Computed values

Task: estimate the r2SCAN+rVV10 result for Rb2PtSe2 [Immm].
Answer: mass per unit volume 6.06 g/cm^3, energy above the lowest-energy combination of other phases -93 meV per atom and cohesion energy 3.69 eV atom⁻¹

Q: What does r2SCAN meta-GGA give for Ca3Rh2O6 (calcium rhodium oxide) [C2/m, #12]?
A: The mass per unit volume is 4.84 g/cm^3, the energy above the lowest-energy combination of other phases is 45 meV per atom and the cohesion energy is 5.29 eV atom⁻¹.

Task: estimate the r2SCAN meta-GGA result for ScZrFe4Si4 (scandium zirconium iron silicide) [P4/mmm, #123].
Answer: mass per unit volume 5.47 g/cm^3, cohesion energy 5.25 eV atom⁻¹ and DOS at the Fermi level 0.332 per eV per atom

Q: What does r2SCAN meta-GGA give for rock-salt ScSb [Fm-3m]?
A: The mass per unit volume is 5.44 g/cm^3, the energy above the lowest-energy combination of other phases is -209 meV per atom, the cohesion energy is 4.41 eV atom⁻¹ and the DOS at the Fermi level is 0.14 per eV per atom.
Measurements on it find a cohesive energy of 774 kJ/mol (heats of formation).

Task: estimate the r2SCAN meta-GGA result for CsBH4 [P4/nmm, #129].
Answer: mass per unit volume 2.81 g/cm^3, energy above the lowest-energy combination of other phases -122 meV per atom and cohesion energy 3.16 eV atom⁻¹
As measured, CsBH4 (fcc, Fm-3m) has a density of 2.404 g/cm³ (298 K).

Q: What does GGA-PBE give for Zr2Be [I4/mmm]?
A: The mass per unit volume is 5.73 g/cm^3, the energy above the lowest-energy combination of other phases is 95 meV per atom, the cohesion energy is 5.38 eV atom⁻¹ and the DOS at the Fermi level is 0.90 per eV per atom.

Q: What does r2SCAN+rVV10 give for CdSbSe2I [C2/m]?
A: The mass per unit volume is 6.00 g/cm^3, the energy above the lowest-energy combination of other phases is 1 meV per atom and the cohesion energy is 2.71 eV atom⁻¹.

Task: estimate the r2SCAN+rVV10 result for Y2C2HCl [C2/m, #12].
Answer: mass per unit volume 4.04 g/cm^3, energy above the lowest-energy combination of other phases 6 meV per atom and DOS at the Fermi level 0.19 per eV per atom

Task: estimate the r2SCAN meta-GGA result for BaP2O6 [P1, #1].
Answer: mass per unit volume 3.59 g/cm^3 and energy above the lowest-energy combination of other phases 14 meV per atom
In the lab, BaP2O6 (amorphous) shows a density of 3.66 g/cm³ (melt-quenched glass).

Task: estimate the r2SCAN+rVV10 result for Rb2SiO3 [Cmcm, #63].
Answer: mass per unit volume 3.80 g/cm^3, energy above the lowest-energy combination of other phases 26 meV per atom and cohesion energy 5.02 eV atom⁻¹

Q: What does r2SCAN meta-GGA give for HgAlO2 (mercury aluminum oxide) [P63/mmc, #194]?
A: The mass per unit volume is 8.91 g/cm^3, the cohesion energy is 4.45 eV atom⁻¹ and the DOS at the Fermi level is 0.377 per eV per atom.

Q: What does r2SCAN meta-GGA give for Cs2GaF5 (cesium gallium fluoride) [P4/mmm, #123]?
A: The mass per unit volume is 4.15 g/cm^3, the energy above the lowest-energy combination of other phases is -5 meV per atom and the cohesion energy is 4.13 eV atom⁻¹.